Computed values

Compound  Case  Method  Remark  Result
H interstitial in amorphous In-Ga-Zn-O (In:Ga:Zn = 3:2:1)  average over sites  HISS + transition-state theory with r²SCAN prefactors  a learned potential made the glass; not checked against measurements; in r2SCAN it would probably ionise first at some sites  log10 of the lowest-barrier hop's rate per second (charge -1, H moves among the metals, at 100 °C) 1.9
O vacancy holding one H in amorphous In-Sb oxide (In:Sb = 5:1)  average over sites  HSE06 (relaxed in HSE06) + transition-state theory with r²SCAN prefactors  a learned potential made the glass; not checked against measurements; in r2SCAN it would probably ionise first at some sites  log10 of the lowest-barrier hop's rate per second (charge +1, H moves among the metals, at 100 °C) -9.1; log10 of the lowest-barrier hop's rate per second (charge +1, H moves among the metals, at 250 °C) -2.6; log10 of the lowest-barrier hop's rate per second (charge +1, H moves among the metals, at 400 °C) 1.0